First-principles data

ZrGa2Al in I-4m2 by SCAN+rVV10 -> volume 17 Å³ per atom
In3SbAs2 in I-4m2 by DFT (r2SCAN) -> volume 31 Å³ per atom